Simulation summary

GGA-PBEsol gives the (101) surface of Pt3Ga [I4/mcm] (9.0 Å thin film) a surface energy of 1.8 J/m2.
PET-MAD-S 1.6 (machine-learned potential) predicts that the (11-20) surface of PbSnO3 (lead metastannate) [R-3c] (8.7 Å thin film) has a surface energy of 1.2 J/m2.
PET-OMat-S (machine-learned potential) predicts that the (100) surface of Pb3S2Se [Immm] (10.5 Å thin film) has a surface energy of 0.4 J/m2.
vdW-DF3-opt1 gives the (010) surface of Pb5SnS6 [C2/m] (6.2 Å thin film) (remark: doubtful: it includes the strain energy of another functional's geometry) a surface energy of 0.7 J/m2.
DFT-LDA gives the (001) surface of ZrNiSi2 [Cmcm] (7.6 Å film) (remark: doubtful: it includes the strain energy of another functional's geometry) a surface energy of 1.8 J/m2.
WC gives the (001) surface of SbVO4 [P21/c] (10.3 Å thin film) (remark: not the ground state; doubtful: it includes the strain energy of another functional's geometry) a surface energy of 0.1 J/m2.
r²SCAN gives the (11-20) surface of MgPt2Zn2Ga2 [R-3m] (8.6 Å thin film) a surface energy of 1.1 J/m2.
SevenNet-l3i5 (machine-learned potential) predicts that the (10-10) surface of NbCo [P63/mmc] (8.6 Å thin film) has a surface energy of 2.0 J/m2.
optB88-vdW gives the (010) surface of RhCu5Al6 [Cmmm] (18.9 Å thin film) (remark: doubtful: it includes the strain energy of another functional's geometry) a surface energy of 1.0 J/m2.
HSE predicts that the (10-10) surface of MoPt5 [P-62m] (12.4 Å thin film) (remark: doubtful: it includes the strain energy of another functional's geometry) has a surface energy of 2.1 J/m2.
PBEsol+SOC gives the (10-10) surface of Ba2PrSbO6 [R-3] (3.5 Å thin film) a surface energy of 0.9 J/m2.
HSE03 predicts that the (100) surface of RuWO5 [Pmma] (5.8 Å film) (remark: doubtful: it includes the strain energy of another functional's geometry) has a surface energy of 1.1 J/m2.